F_O in a-Ga₂O₃, O site, first coordination shell in the undefected structure: 3 Ga at 1.81, 1.87, 1.92 Å by HSE06 (relaxed in HSE06) (remark: a learned potential made the glass; not checked against measurements; one site in one model) => reaction energy of filling the O vacancy (negative if favourable) (from ½F2, charge 0 when empty and +1 when filled, Fermi level at the conduction band minimum) -3.56 eV, reaction energy of filling the O vacancy (negative if favourable) (from ½F2, charge +2 when empty and +1 when filled, Fermi level at the conduction band minimum) -4.75 eV
F on O's site in amorphous In-Ga oxide (In:Ga = 3:1), at an O site originally bonded to Ga at 1.89 Å, Ga at 1.98 Å, In at 2.15 Å, In at 2.45 Å by HSE06 (relaxed in HSE06) (remark: a learned potential made the glass; not checked against measurements; one site in one model) => reaction energy of filling the O vacancy (negative if favourable) (from ½F2, charge 0 when empty and +1 when filled, Fermi level at the conduction band minimum) -4.96 eV, reaction energy of filling the O vacancy (negative if favourable) (from ½F2, charge +2 when empty and +1 when filled, Fermi level at the conduction band minimum) -3.37 eV
substitutional nitrogen impurity (N_O) in amorphous In-Ga-Zn-O of composition In:Ga:Zn = 2:3:1, O site originally coordinated by Ga (1.87 Å) and two In (2.12 and 2.14 Å) by HISS (remark: a learned potential made the glass; not checked against measurements, and a related check on crystals missed; one site in one model) => reaction energy of filling the O vacancy (negative if favourable) (from ½N2, charge 0 when empty and -1 when filled, Fermi level at the conduction band minimum) 0.07 eV, reaction energy of filling the O vacancy (negative if favourable) (from ½N2, charge +2 when empty and -1 when filled, Fermi level at the conduction band minimum) -0.57 eV
substitutional nitrogen impurity (N_O) in amorphous In-Ga-Zn-O of composition In:Ga:Zn = 1:4:1, O site, d(Ga–O) = 1.87, 2.10 Å and d(In–O) = 2.18 Å in the defect-free cell by HSE06 (relaxed in HSE06) (remark: a learned potential made the glass; not checked against measurements, and a related check on crystals missed; one site in one model) => reaction energy of filling the O vacancy (negative if favourable) (from ½N2, charge 0 when empty and -1 when filled, Fermi level at the conduction band minimum) 0.26 eV, reaction energy of filling the O vacancy (negative if favourable) (from ½N2, charge +2 when empty and -1 when filled, Fermi level at the conduction band minimum) 0.75 eV
N on O's site in amorphous InGaZnO4 of low density (4.75 g/cm³), at an O site originally bonded to Ga at 1.83 Å, Zn at 2.00 Å, In at 2.06 Å by DD-PBE0 (remark: a learned potential made the glass; not checked against measurements, and a related check on crystals missed; one site in one model) => reaction energy of filling the O vacancy (negative if favourable) (from ½N2, charge 0 when empty and -1 when filled, Fermi level at the conduction band minimum) -0.58 eV, reaction energy of filling the O vacancy (negative if favourable) (from ½N2, charge +2 when empty and -1 when filled, Fermi level at the conduction band minimum) -2.48 eV
substitutional fluorine impurity (F_O) in amorphous In-Ga-Zn-O of composition In:Ga:Zn = 3:2:1, O site, d(Ga–O) = 1.86, 1.95 Å and d(In–O) = 2.15 Å in the defect-free cell by HSE06 (remark: a learned potential made the glass; not checked against measurements; one site in one model; includes a lasting rearrangement of the glass) => reaction energy of filling the O vacancy (negative if favourable) (from ½F2, charge 0 when empty and +1 when filled, Fermi level at the conduction band minimum) -5.10 eV, reaction energy of filling the O vacancy (negative if favourable) (from ½F2, charge +2 when empty and +1 when filled, Fermi level at the conduction band minimum) -4.47 eV
chlorine substituting for oxygen in amorphous indium zinc oxide with In:Zn = 1:3, at the oxygen site bound to zinc at 1.92 and 2.15 Å and to indium at 2.17 and 2.43 Å prior to defect formation by HISS (remark: a learned potential made the glass; not checked against measurements; one site in one model) => reaction energy of filling the O vacancy (negative if favourable) (from ½Cl2, charge 0 when empty and +1 when filled, Fermi level at the conduction band minimum) -1.72 eV, reaction energy of filling the O vacancy (negative if favourable) (from ½Cl2, charge +2 when empty and +1 when filled, Fermi level at the conduction band minimum) -2.16 eV
substitutional chlorine impurity (Cl_O) in amorphous In-Ga-Zn-O of composition In:Ga:Zn = 1:1:4, at the oxygen site bound to zinc at 1.97 and 1.97 Å and to indium at 2.08 and 2.48 Å prior to defect formation by HISS (remark: a learned potential made the glass; not checked against measurements; one site in one model; includes a lasting rearrangement of the glass) => reaction energy of filling the O vacancy (negative if favourable) (from ½Cl2, charge 0 when empty and +1 when filled, Fermi level at the conduction band minimum) -1.65 eV, reaction energy of filling the O vacancy (negative if favourable) (from ½Cl2, charge +2 when empty and +1 when filled, Fermi level at the conduction band minimum) -2.64 eV
F on O's site in amorphous In-Ga-Zn oxide (In:Ga:Zn = 3:1:1), mean over sites by DD-PBE0 (remark: a learned potential made the glass; not checked against measurements; the sites that gave a value needn't be typical) => reaction energy of filling the O vacancy (negative if favourable) (from ½F2, charge 0 when empty and +1 when filled, Fermi level at the conduction band minimum) -4.39 eV, reaction energy of filling the O vacancy (negative if favourable) (from ½F2, charge +2 when empty and +1 when filled, Fermi level at the conduction band minimum) -4.52 eV
substitutional nitrogen impurity (N_O) in amorphous In-Ga-Zn-O of composition In:Ga:Zn = 1:2:1, where the host O atom was bonded to Ga at 1.84 and 1.93 Å, to In at 2.10 Å and to Zn at 2.30 Å by HSE06 (remark: a learned potential made the glass; not checked against measurements, and a related check on crystals missed; one site in one model) => reaction energy of filling the O vacancy (negative if favourable) (from ½N2, charge 0 when empty and -1 when filled, Fermi level at the conduction band minimum) -0.13 eV, reaction energy of filling the O vacancy (negative if favourable) (from ½N2, charge +2 when empty and -1 when filled, Fermi level at the conduction band minimum) -0.86 eV
N on O's site in amorphous In2O3, at an O site originally bonded to In at 2.12 Å, In at 2.15 Å, In at 2.17 Å, In at 2.47 Å by HSE06 (remark: a learned potential made the glass; not checked against measurements, and a related check on crystals missed; one site in one model) => reaction energy of filling the O vacancy (negative if favourable) (from ½N2, charge 0 when empty and -1 when filled, Fermi level at the conduction band minimum) 1.09 eV, reaction energy of filling the O vacancy (negative if favourable) (from ½N2, charge +2 when empty and -1 when filled, Fermi level at the conduction band minimum) 1.88 eV
F on O's site in amorphous In-Ga-Zn oxide (In:Ga:Zn = 5:1:3), at an O site originally bonded to Zn at 1.90 Å, Zn at 2.10 Å, In at 2.11 Å, In at 2.15 Å by DD-PBE0 (remark: a learned potential made the glass; not checked against measurements; one site in one model) => reaction energy of filling the O vacancy (negative if favourable) (from ½F2, charge 0 when empty and +1 when filled, Fermi level at the conduction band minimum) -4.07 eV, reaction energy of filling the O vacancy (negative if favourable) (from ½F2, charge +2 when empty and +1 when filled, Fermi level at the conduction band minimum) -4.79 eV
substitutional nitrogen impurity (N_O) in amorphous In-Ga-Zn-O of composition In:Ga:Zn = 2:1:3, O site originally coordinated by Zn (1.89 Å) and two In (2.05 and 2.12 Å) by r²SCAN (remark: a learned potential made the glass; not checked against measurements, and a related check on crystals missed; one site in one model) => reaction energy of filling the O vacancy (negative if favourable) (from ½N2, charge 0 when empty and -1 when filled, Fermi level at the conduction band minimum) 1.51 eV, reaction energy of filling the O vacancy (negative if favourable) (from ½N2, charge +2 when empty and -1 when filled, Fermi level at the conduction band minimum) 2.18 eV
fluorine substituting for oxygen in amorphous indium zinc oxide with In:Zn = 2:1, at the oxygen site bound to zinc at 1.89 and 1.98 Å and to indium at 2.15 and 2.18 Å prior to defect formation by DD-PBE0 (remark: a learned potential made the glass; not checked against measurements; one site in one model) => reaction energy of filling the O vacancy (negative if favourable) (from ½F2, charge +2 when empty and +1 when filled, Fermi level at the conduction band minimum) -3.51 eV
substitutional fluorine impurity (F_O) in amorphous In-Ga-Zn-O of composition In:Ga:Zn = 1:1:2, site mean by HISS (remark: a learned potential made the glass; not checked against measurements) => reaction energy of filling the O vacancy (negative if favourable) (from ½F2, charge 0 when empty and +1 when filled, Fermi level at the conduction band minimum) -4.12 eV, reaction energy of filling the O vacancy (negative if favourable) (from ½F2, charge +2 when empty and +1 when filled, Fermi level at the conduction band minimum) -5.23 eV
Cl on O's site in amorphous In-Zn oxide (In:Zn = 1:1), at an O site originally bonded to In at 2.10 Å, In at 2.14 Å, In at 2.17 Å, In at 2.18 Å by HISS (remark: a learned potential made the glass; not checked against measurements; one site in one model) => reaction energy of filling the O vacancy (negative if favourable) (from ½Cl2, charge 0 when empty and +1 when filled, Fermi level at the conduction band minimum) -1.81 eV, reaction energy of filling the O vacancy (negative if favourable) (from ½Cl2, charge +2 when empty and +1 when filled, Fermi level at the conduction band minimum) -1.54 eV
substitutional fluorine impurity (F_O) in amorphous In-Ga-Zn-O of composition In:Ga:Zn = 4:1:1, where the host O had one 2.07 Å bond to Ga and three bonds to In of 2.18, 2.19 and 2.20 Å by HSE06 (remark: a learned potential made the glass; not checked against measurements; one site in one model) => reaction energy of filling the O vacancy (negative if favourable) (from ½F2, charge +2 when empty and +1 when filled, Fermi level at the conduction band minimum) -4.15 eV
chlorine substituting for oxygen in amorphous indium gallium oxide with In:Ga = 1:2, O site, first coordination shell in the undefected structure: 3 Ga at 1.87, 1.88, 2.04 Å by r²SCAN (remark: a learned potential made the glass; not checked against measurements; one site in one model) => reaction energy of filling the O vacancy (negative if favourable) (from ½Cl2, charge 0 when empty and +1 when filled, Fermi level at the conduction band minimum) -2.36 eV, reaction energy of filling the O vacancy (negative if favourable) (from ½Cl2, charge +2 when empty and +1 when filled, Fermi level at the conduction band minimum) -1.74 eV
F on O's site in amorphous In-Zn oxide (In:Zn = 1:5), at an O site originally bonded to Zn at 1.95 Å, Zn at 1.96 Å, Zn at 1.96 Å, Zn at 2.01 Å by r²SCAN (remark: a learned potential made the glass; not checked against measurements; one site in one model) => reaction energy of filling the O vacancy (negative if favourable) (from ½F2, charge 0 when empty and +1 when filled, Fermi level at the conduction band minimum) -4.83 eV, reaction energy of filling the O vacancy (negative if favourable) (from ½F2, charge +2 when empty and +1 when filled, Fermi level at the conduction band minimum) -3.75 eV
substitutional nitrogen impurity (N_O) in amorphous In-Ga-Zn-O of composition In:Ga:Zn = 5:1:6, at an O site with original Zn–O bond lengths of 1.91, 1.93, 1.94 and 1.98 Å by HISS (remark: a learned potential made the glass; not checked against measurements, and a related check on crystals missed; one site in one model) => reaction energy of filling the O vacancy (negative if favourable) (from ½N2, charge 0 when empty and -1 when filled, Fermi level at the conduction band minimum) 0.08 eV, reaction energy of filling the O vacancy (negative if favourable) (from ½N2, charge +2 when empty and -1 when filled, Fermi level at the conduction band minimum) -0.97 eV
substitutional fluorine impurity (F_O) in amorphous In-Ga-Zn-O of composition In:Ga:Zn = 1:3:2, where the removed O had bonds to Ga (1.79 Å), Zn (1.94 and 2.10 Å) and In (2.41 Å) by HSE06 (remark: a learned potential made the glass; not checked against measurements; one site in one model) => reaction energy of filling the O vacancy (negative if favourable) (from ½F2, charge 0 when empty and +1 when filled, Fermi level at the conduction band minimum) -3.40 eV, reaction energy of filling the O vacancy (negative if favourable) (from ½F2, charge +2 when empty and +1 when filled, Fermi level at the conduction band minimum) -5.03 eV
N on O's site in amorphous Ga-Zn oxide (Ga:Zn = 2:1), at an O site originally bonded to Ga at 1.82 Å, Ga at 1.84 Å, Zn at 1.95 Å by HISS (remark: a learned potential made the glass; not checked against measurements, and a related check on crystals missed; one site in one model) => reaction energy of filling the O vacancy (negative if favourable) (from ½N2, charge 0 when empty and -1 when filled, Fermi level at the conduction band minimum) -0.87 eV, reaction energy of filling the O vacancy (negative if favourable) (from ½N2, charge +2 when empty and -1 when filled, Fermi level at the conduction band minimum) -2.53 eV
nitrogen substituting for oxygen in amorphous indium zinc oxide with In:Zn = 5:1, site mean by r²SCAN (remark: a learned potential made the glass; not checked against measurements, and a related check on crystals missed; the sites that gave a value needn't be typical) => reaction energy of filling the O vacancy (negative if favourable) (from ½N2, charge +2 when empty and -1 when filled, Fermi level at the conduction band minimum) 2.48 eV, reaction energy of filling the O vacancy (negative if favourable) (from ½N2, charge 0 when empty and -1 when filled, Fermi level at the conduction band minimum) 1.31 eV
F on O's site in amorphous In-Ga-Zn oxide (In:Ga:Zn = 3:1:2), at an O site originally bonded to Ga at 1.85 Å, Zn at 2.02 Å, Zn at 2.05 Å, In at 2.11 Å by r²SCAN (remark: a learned potential made the glass; not checked against measurements; one site in one model) => reaction energy of filling the O vacancy (negative if favourable) (from ½F2, charge 0 when empty and +1 when filled, Fermi level at the conduction band minimum) -4.36 eV, reaction energy of filling the O vacancy (negative if favourable) (from ½F2, charge +2 when empty and +1 when filled, Fermi level at the conduction band minimum) -3.57 eV